Simulation summary

Compound	Symmetry	System	Theory	Result
Bi4Se5	P2_1/m, monoclinic	-	r²SCAN	atomic volume 31 A^3/atom
Zr2SiSe6	P-3m1, trigonal	-	r2SCAN+rVV10	calculated band gap Eg 0.1 eV
NiMo2N3	P6_3/mmc, hexagonal	double counting: fixed, bands: r2scan, kelvin: 600	r2SCAN+DMFT at 600 K with a fixed double counting	proportion of states on the magnetic ions at the poorer edge of the DMFT band gap, defined as 0 if the gap is absent or set by a broad band 0.00 %
MgPtSn2	Cmcm, orthorhombic	-	r²SCAN	enthalpy of formation -0.4 eV per atom
CaMg2P2	P-3m1	(01-11) surface	r²SCAN	E_surf 0.7 J/m^2
GeNb2O5	P-1, triclinic	-	r²SCAN	atomic volume 15 A^3/atom
FeF3 (iron(III) fluoride)	Pmma, orthorhombic	(001) facet	r²SCAN	E_surf 0.5 J/m^2
Ni2Sb2Te5	Cm, monoclinic	-	r2SCAN+rVV10	atomic volume 25 A^3/atom